Computed values

Crystal & Symmetry & Case & Theory & Remark & ¹⁷O isotropic hyperfine coupling constant [MHz] & ¹⁷O anisotropic hfi parameter (A∥ − a)/2 [MHz] & Electric quadrupole interaction constant eQV_zz/h of O-17 [MHz] & EFG asymmetry parameter η & Local spin population from Voronoi analysis [electrons] & Local s-channel spin population (PAW-sphere projection) [electrons] \\
\hline
alpha-quartz SiO2 & P3221 & Ga on Si's site next to P on Si's site, charge +1, spin 1/2, about C1 symmetry, nucleus: O with 1 Si at 1.69 Å and 1 Ga at 1.92 Å, with the most spin & DFT-HSE06 & HSE06, which gave the structure, may spread the hole too far & -50.0 & -124 & -13.0 & 0.66 & 0.819 & 0.012 \\